DFT results

r2SCAN meta-GGA gives Sr3Mg7Zn4 (C2/m) a reflectance (450 nm) of 65 %, a reflectance (550 nm) of 71 %, a reflectance (633 nm) of 75 % and a reflectance (650 nm) of 76 %.

r2SCAN meta-GGA predicts that RhCa3 (Pnma) has a reflectance (450 nm) of 49 %, a reflectance (550 nm) of 51 %, a reflectance (633 nm) of 54 % and a reflectance (650 nm) of 54 %.

r2SCAN meta-GGA predicts that NbGa (Cmcm) has a reflectance (450 nm) of 47 %, a reflectance (550 nm) of 49 %, a reflectance (633 nm) of 52 % and a reflectance (650 nm) of 53 %.

r2SCAN meta-GGA gives CuZr2Y (Immm) a reflectance (450 nm) of 55 %, a reflectance (550 nm) of 54 %, a reflectance (633 nm) of 55 % and a reflectance (650 nm) of 56 %.

r2SCAN+rVV10 predicts that La3CSe2 (C2/c) has a reflectance (450 nm) of 24 %, a reflectance (550 nm) of 27 %, a reflectance (633 nm) of 27 % and a reflectance (650 nm) of 27 %.

r2SCAN+rVV10 gives Y4SiTeSe2 (P2/m) a reflectance (450 nm) of 28 %, a reflectance (550 nm) of 30 %, a reflectance (633 nm) of 31 % and a reflectance (650 nm) of 30 %.

r2SCAN+rVV10 gives ZrCu3Te4 (P-43m) a reflectance (450 nm) of 39 %, a reflectance (550 nm) of 34 %, a reflectance (633 nm) of 26 % and a reflectance (650 nm) of 24 %.

r2SCAN meta-GGA gives LaCaC4 (C2/m) a reflectance (450 nm) of 8 %, a reflectance (550 nm) of 5 %, a reflectance (633 nm) of 43 % and a reflectance (650 nm) of 53 %.

r2SCAN meta-GGA gives Tl3TcSc4 (P4/mmm) a reflectance (450 nm) of 54 %, a reflectance (550 nm) of 54 %, a reflectance (633 nm) of 52 % and a reflectance (650 nm) of 52 %.

r2SCAN meta-GGA predicts that RuNbTi2 (P4/mmm) has a reflectance (450 nm) of 59 %, a reflectance (550 nm) of 56 %, a reflectance (633 nm) of 55 % and a reflectance (650 nm) of 56 %.

r2SCAN meta-GGA gives Al2ZnMgSr (Imm2) a reflectance (450 nm) of 55 %, a reflectance (550 nm) of 62 %, a reflectance (633 nm) of 60 % and a reflectance (650 nm) of 58 %.

r2SCAN meta-GGA gives BaMg2Si2 (P21/m) a reflectance (450 nm) of 52 %, a reflectance (550 nm) of 47 %, a reflectance (633 nm) of 45 % and a reflectance (650 nm) of 45 %.

r2SCAN meta-GGA gives Ga2Cu9Ca3 (Immm) a reflectance (450 nm) of 56 %, a reflectance (550 nm) of 60 %, a reflectance (633 nm) of 68 % and a reflectance (650 nm) of 69 %.

r2SCAN meta-GGA gives Ca2Ir4Ga3Ge (P-4m2) a reflectance (450 nm) of 57 %, a reflectance (550 nm) of 60 %, a reflectance (633 nm) of 59 % and a reflectance (650 nm) of 58 %.

r2SCAN meta-GGA gives Zn2ZrHf3 (P4/mmm) a reflectance (450 nm) of 52 %, a reflectance (550 nm) of 53 %, a reflectance (633 nm) of 54 % and a reflectance (650 nm) of 54 %.

r2SCAN meta-GGA predicts that RhBaBN (P4/nmm) has a reflectance (450 nm) of 32 %, a reflectance (550 nm) of 35 %, a reflectance (633 nm) of 39 % and a reflectance (650 nm) of 41 %.